DFT results

With DFT-PBE, we obtain for a sheet of In3GaTe4 (-1.5% biaxial strain in its plane) (remark: doubtful) an ionization potential of 5.5 eV.
Calculations on an isolated sheet of SnGeSeTe (uniaxially strained in-plane by +1.6%, normal to a shortest lattice vector) with DFT-PBE (remark: doubtful) yield an ionization potential of 3.9 eV.
With DFT-PBEsol, we obtain for a sheet of Al2SeS (remark: doubtful) an ionization potential of 6.1 eV.
Calculations on an isolated sheet of BiSb$_3$Te$_6$ (ε$_{biax}$ = +1% in plane) with RPBE+D3 yield an ionization potential of 4.9 eV.
With PBE+SOC, we obtain for an isolated sheet of molybdenum disulfide an ionization potential of 5.9 eV.
With DFT-PBEsol, we obtain for an isolated sheet of HfSn$_2$S$_5$Se an ionization potential of 6.1 eV.
Calculations on an isolated sheet of Ge$_4$S$_5$Se$_3$ (constrained to the Sn$_4$S$_5$Se$_3$ lattice) with DFT-HSE06 (remark: doubtful) yield an ionization potential of 6.8 eV.
Calculations on an isolated sheet of PtZrTiS$_6$ with PBE+rVV10L yield an ionization potential of 6.1 eV.
With SCAN, we obtain for an isolated sheet of TiSn$_2$S$_6$ an ionization potential of 6.7 eV.
Calculations on an isolated sheet of Sn$_3$PbO$_4$ (uniaxially strained in-plane by -1.6%, normal to a shortest lattice vector) with DFT-PBE (remark: doubtful) yield an ionization potential of 5.4 eV.
Calculations on a sheet of MgZnBr4 (on the lattice of MgCdBr4) with DFT-PBE yield an ionization potential of 7.3 eV.
Calculations on a sheet of GeSSe (+2% biaxial strain in its plane) with DFT-r2SCAN (remark: doubtful) yield an ionization potential of 6.6 eV.
Calculations on an isolated sheet of ScSbSeTe$_2$ with DFT-PBEsol (remark: doubtful) yield an ionization potential of 5.7 eV.
Calculations on an isolated sheet of boron nitride with PBE0@PBE yield an ionization potential of 7.0 eV.
With DFT-PBE, we obtain for an isolated sheet of PbCdBr$_4$ (ε$_{biax}$ = -0.5% in plane) an ionization potential of 6.8 eV.
Calculations on an isolated sheet of SnSiS$_2$Se$_2$ with DFT-PBEsol (remark: doubtful) yield an ionization potential of 5.7 eV.